Computed values

Calculations on Zn2AsPSe6 [R3] with r²SCAN+rVV10 yield a density of 5.07 g/cm³, an energy above competing phases of 72 meV/atom and a cohesive energy of 2.94 eV/atom.
With DFT (PBEsol), we obtain for ScHgH [P4/nmm] a density of 9.36 g/cm³ and a states at Fermi level of 0.62 per eV per atom.
With r2SCAN meta-GGA, we obtain for ScZr3In2N2 [P3m1] a density of 6.88 g/cm³, an energy above competing phases of 7 meV/atom, a cohesive energy of 5.70 eV/atom and a states at Fermi level of 0.40 per eV per atom.
Calculations on Rb2BaSnF6 [R3] with r2SCAN meta-GGA yield a density of 4.34 g/cm³ and a cohesive energy of 4.29 eV/atom.
With r2SCAN meta-GGA, we obtain for klockmannite copper monoselenide [P6_3/mmc] a density of 5.95 g/cm³, a cohesive energy of 3.39 eV/atom and a states at Fermi level of 0.29 per eV per atom. In experiments on CuSe (P63/mmc), the density is 6 g/cm³ and the cohesive energy is 603 kJ/mol, or 3.12 eV per atom (heats of formation).
Calculations on LuPt2B [P6222] with r2SCAN meta-GGA yield a density of 15.17 g/cm³, an energy above competing phases of -77 meV/atom, a cohesive energy of 6.55 eV/atom and a states at Fermi level of 0.19 per eV per atom.
Calculations on Li4WO5 [I4] with r²SCAN+U yield a density of 5.48 g/cm³ and an energy above competing phases of 32 meV/atom.
Calculations on AgNbO3 (silver niobium oxide) [R-3] with r²SCAN+rVV10 yield a density of 6.22 g/cm³, an energy above competing phases of 12 meV/atom and a cohesive energy of 5.81 eV/atom. Experiment gives AgNbO3 (perovskite type) a density of 6.782 g/cm³ (X-ray cell volume).
Calculations on Th4Ge3 [Pm-3m] with r2SCAN meta-GGA yield a density of 8.82 g/cm³, an energy above competing phases of 190 meV/atom, a cohesive energy of 5.66 eV/atom and a states at Fermi level of 0.55 per eV per atom.
Calculations on La2Zr3O9 [P-1] with r2SCAN meta-GGA yield a density of 6.14 g/cm³ and a cohesive energy of 7.37 eV/atom.
Calculations on 1T-titanium diselenide with r2SCAN meta-GGA yield a density of 4.93 g/cm³, an energy above competing phases of -46 meV/atom, a cohesive energy of 4.54 eV/atom and a states at Fermi level of 0.15 per eV per atom. Experiment gives TiSe2 (P-3m1) a density of 5.26 g/cm³ (hexagonal) and a cohesive energy of 4.49 eV per atom (heats of formation).
With r²SCAN+rVV10, we obtain for MoO3 (molybdic oxide) [P2_1] a density of 4.41 g/cm³, an energy above competing phases of 15 meV/atom and a cohesive energy of 5.72 eV/atom. Experiment gives MoO3 (molybdite, orthorhombic, Pnma) a density of 4.692 g/cm³ (294 K). Experiment gives MoO3 (rhombic, Pnma) a cohesive energy of 5.5367 eV per atom (0 K).
Calculations on Li2BeBrCl3 [R-3] with r2SCAN meta-GGA yield a density of 2.06 g/cm³, an energy above competing phases of 34 meV/atom and a cohesive energy of 3.51 eV/atom.
Calculations on ThPtBi [F-43m] with DFT (PBE) yield a density of 12.62 g/cm³, an energy above competing phases of 122 meV/atom, a cohesive energy of 5.62 eV/atom and a states at Fermi level of 1.15 per eV per atom.
With DFT (PBEsol), we obtain for CoBe2Si [I4/mmm] a density of 4.71 g/cm³ and a states at Fermi level of 0.43 per eV per atom.
With r²SCAN+rVV10, we obtain for In4Sn [R-3m] a density of 7.37 g/cm³ and a states at Fermi level of 0.475 per eV per atom.